Within a mean-field microkinetic model on optB88-vdW//rev-vdW-DF2 (worse than guessing on published processes), thermal ALD of ruthenium on (0001)-oriented ruthenium by sequential exposure to Ru(acac)2(CO)2 and NH3 (doses: 10 Pa for 2 s then 100 Pa for 10 s, with 5 s purges, acac: acetylacetonate) (remark: this model missed its lab check; the model has no sink for the precursor's carbon, so any that stays limits growth; self-limited growth, with solid C favoured) is found to have a net Ru growth per cycle (400 °C) of 1.8 atoms/nm².